Computed values

formula	space group	system	theory	result
Mo$_{2}$HgTe$_{4}$	P$\bar{3}$m1	-	HSE06+D3	magnetic moment 0.00 μB/atom
Mg$_{4}$CuO$_{5}$	C2/m	-	r2SCAN+U	volume 9.4 Å³/atom
Mo$_{5}$TaHTe$_{8}$	P3$_{1}$	-	r2SCAN	magnetic moment 0.00 μB/atom
Li2CdGeO4	I-42m	-	r2SCAN	formation energy -1.93 eV/atom
InZn$_{2}$AsTe$_{2}$	P3m1	-	r2SCAN+rVV10	calculated band gap 0.88 eV
Zr2AgH3	P4/nmm	(105) surface	r2SCAN	surface energy 1.50 J/m2
SnAlTi$_{3}$B$_{3}$	P$\bar{6}$m2	-	PBEsol	magnetic moment 0.00 μB/atom
TaOsIr	Pnma	-	r2SCAN	shear modulus 115 GPa; Young's modulus 302 GPa
Ti$_{39}$PdN$_{40}$	I4	-	r2SCAN	density 5.48 g/cm³; energy above competing phases 87 meV/atom; cohesive energy 6.55 eV/atom; states at Fermi level 0.37 per eV per atom
Sc$_{5}$AsS$_{4}$	Immm	-	r2SCAN+rVV10	volume 18.1 Å³/atom
ZrHf$_{2}$CN$_{2}$	P4/nmm	-	r2SCAN	volume 12.1 Å³/atom
Mo$_{2}$HfO$_{8}$	P2$_{1}$3	-	r2SCAN	density 4.31 g/cm³; energy above competing phases -5 meV/atom; cohesive energy 6.22 eV/atom
Al$_{4}$Pd$_{2}$Ni$_{13}$Ta	P4/m	-	r2SCAN	shear modulus 94 GPa; Young's modulus 244 GPa
Cs3ICl2	P4/mmm	-	r2SCAN+rVV10	formation energy -2.14 eV/atom
Ni$_{2}$Ti$_{4}$N	Fd$\bar{3}$m	-	r2SCAN	volume 12.7 Å³/atom
Sc$_{2}$CF	I4$_{1}$/amd	-	PBEsol	formation energy -1.67 eV/atom
Al$_{12}$Ti	Cmmm	-	r2SCAN	volume 15.8 Å³/atom
Zn$_{3}$Pd$_{4}$Ti	P2$_{1}$/m	-	r2SCAN	bulk modulus 164 GPa
Al$_{2}$Ca$_{3}$As$_{2}$Se$_{2}$	R$\bar{3}$m	neutral selenium-site vacancy, Se-rich	r2SCAN+rVV10	formation energy 5.10 eV
CsLa18O27	C2/m	-	r2SCAN	bulk modulus 44 GPa
MgTi$_{7}$V$_{7}$O$_{28}$S	P1	-	r2SCAN+U	bulk modulus 113 GPa
Sn$_{4}$MnCd$_{3}$Ag$_{8}$Te$_{12}$SeS$_{3}$	Pm	-	r2SCAN+rVV10	density 5.80 g/cm³; energy above competing phases 68 meV/atom; cohesive energy 3.03 eV/atom
Mg$_{3}$BSb$_{3}$	P6$_{3}$/m	-	r2SCAN+rVV10	density 3.18 g/cm³; energy above competing phases 370 meV/atom; cohesive energy 2.87 eV/atom
GaTiMgB$_{3}$	P$\bar{3}$m1	-	r2SCAN	shear modulus 90 GPa; Young's modulus 223 GPa